Computed values

- (010)-oriented monoclinic Pb2Cs2STe2 surface (C2/m, monoclinic), 5.2 Å film: DFT (PBEsol) EA 1.87 eV
- monoclinic Sn6GeSi5 (Pm, monoclinic): SCAN+rVV10 N(E) within ~0.4 eV of EF 0.064 states/eV per atom
- Ti2Ni2Al (P4/mbm), Co substituting for Ni, 1 in 12: DFT (PBEsol) N(E) within ~0.4 eV of EF 0.683 states/eV per atom
- (100)-oriented orthorhombic Al3Ag4 surface (Immm, orthorhombic), 4.6 Å film: v2-sregTM work function φ 4.41 eV
- (010)-oriented monoclinic IrSbP surface (P21/c, monoclinic), 6.2 Å film: DFT (r2SCAN) VBM depth below vacuum 5.17 eV
- rhombohedral PdBa6N (R-3, rhombohedral), N-site S, 1 in 4: DFT (r2SCAN) unit-cell parameter a 7.629 angstrom, lattice parameter c 21.96 angstrom, mean dopant–neighbour distance over the 6 closest atoms 3.164 angstrom, lattice volume change on a per-atom basis 3.553 %
- AlCu8, thin (100)-oriented layer, about 8 Å thick ({110} on the underlying cubic axes): HSEsol work function φ 4.49 eV
- LiLaGe2 (Pnma), (001) surface, 21.5 Å film: mBEEF (remark: doubtful: it includes the strain energy of another functional's geometry) surface energy σ 0.92 J/m^2
- rhombohedral Ir3TeS (R3, rhombohedral): hybrid DFT (HSE06) calculated band gap 0.00 eV
- NiPt5Al2 (I4/mmm): EAM (force field) polycrystalline shear modulus in the Voigt-Reuss-Hill approximation 65.30 GPa, modulus of elasticity (Hill average) 179.1 GPa, highest phonon frequency at q = 0 for the cell used in the calculation 301.3 cm^-1, Hill-averaged Poisson ratio 0.372, polycrystalline longitudinal sound velocity 4.526 km s⁻¹, transverse sound velocity vt of the polycrystalline aggregate 2.046 km s⁻¹
- orthorhombic AlFe2LaO6 (Imm2, orthorhombic): hybrid DFT (HSE06) largest single-site spin moment (m_max) 4.120 μB
- (010)-oriented orthorhombic AlAg2BaSe4 surface (I222, orthorhombic), 10.7 Å film: DFT (r2SCAN) work function φ 5.79 eV
- Ga4Al2N3AsP2 (R3): SevenNet-l3i5 (machine-learned potential) K0 77 GPa
- AgBO2 (C2/c), (001) surface, 7.6 Å film: HSE12 VBM depth below vacuum 7.66 eV
- (110)-oriented tetragonal ordered Hf0.2Ti0.8N surface (I4/mmm, tetragonal), 8.6 Å film: DFT (r2SCAN) surface energy σ 1.48 J/m^2
- (11-20)-oriented hexagonal Al2AgPtTi2 surface (P-6m2, hexagonal), 6.6 Å film: hybrid DFT (HSE06) N(E) within ~0.2 eV of EF 0.665 states/eV per atom
- Al2Cu2Ni, thin (010)-oriented layer, about 7 Å thick ({001} on the underlying tetragonal axes): DFT-LDA (remark: doubtful) N(E) within ~0.2 eV of EF 0.346 states/eV per atom
- Zn2SeTe (Pmm2): DFT (r2SCAN) unit-cell parameter a 4.171 angstrom, cell parameter along the b axis 12.54 angstrom, lattice parameter c 5.863 angstrom
- YScZn6 (P4/mmm): hybrid DFT (HSE06) N(E) within ~0.4 eV of EF 0.260 states/eV per atom
- trigonal ordered Ga0.5Al0.5As0.75Sb0.25 (P3m1, trigonal): LAK calculated widest DOS gap near the Fermi level EF 0.596 eV, calculated ε(lowest unoccupied) − ε(highest occupied) 0.596 eV
- CBiO3, free-standing 2D crystal: DFT (r2SCAN) VBM depth below vacuum 5.63 eV
- cubic AuFe4Ta (F-43m, cubic), Au-site In, 1 in 4: PBEsol+DMFT largest persistent d-electron local moment in the paramagnet 1.329 μB, maximum instantaneous local moment of a d shell 2.153 μB
- trigonal ordered Sn0.5Ge0.5S0.5Se1.5 (P3m1, trigonal), neutral Ge-on-Sn antisite (next to 3 S and 3 Se), 36-atom cell, from the pure elements: MS-PBEl (remark: doubtful: it includes the strain energy of another functional's geometry) formation energy E_f 0.56 eV
- tetragonal Rh2TbGe2 (I4/mmm, tetragonal): hybrid DFT (HSE06) (remark: doubtful: the run may have ended in a false, metastable or unconverged electronic or spin state) N(E) within ~0.2 eV of EF 1.003 states/eV per atom, spin polarization near the Fermi level -69.53 %, largest single-site spin moment (m_max) 5.922 μB; vs measured: ordered moment = 9.4 μB (for Tb)